Computed values

Formula; Space group; Theory; V/N [Å³ per atom]
La2Mg3; No. 123; DFT-r2SCAN; 30.0